First-principles data

1. L12 Pd3Fe(111) (Pm-3m, #221), 8.8 Å film: PBEsol magnetic moment 1.05 Bohr magnetons per atom
2. MnCo2Pd(110) (P4mm, #99), 3.9 Å film: PBE magnetic moment 1.99 Bohr magnetons per atom
3. Ni2Cu3(001) (C2/m, #12), 5.3 Å film: PW91 magnetic moment 0.15 Bohr magnetons per atom
4. MnRh (Pm-3m), (110) surface, 16.7 Å film: LDA magnetic moment 1.93 Bohr magnetons per atom
5. MnPSe3 (R-3), sheet, 2 layers: rev-vdW-DF2 (remark: not the ground state) magnetic moment 0.91 Bohr magnetons per atom
6. FeGe2TaO6 (Fm-3m): RPBE magnetic moment 0.10 Bohr magnetons per atom
7. FePtNi2 (Pmmm): PBE magnetic moment 1.11 Bohr magnetons per atom
8. diiron trioxide (Fe2O3) (R-3c, #167), (0001) facet, 4.4 Å film: PBE magnetic moment 1.06 Bohr magnetons per atom
9. Heusler MnNi2Sb (Fm-3m), (110) surface, 4.2 Å film: LDA magnetic moment 1.22 Bohr magnetons per atom
10. CoAgAl(11-20) (P3m1, #156), 7.0 Å film: r2SCAN magnetic moment 0.59 Bohr magnetons per atom
11. γ-elemental iron: PBEsol (remark: not the ground state) magnetic moment 0.90 Bohr magnetons per atom [experiment: Fe (fcc, Fm-3m): saturation moment per atom 2.5 μB (film, metastable fcc, epitaxial, high-spin, lattice constant 3.65 A)]
12. PdNi(100) (C2/m, #12), 8.5 Å film: PBEsol magnetic moment 0.55 Bohr magnetons per atom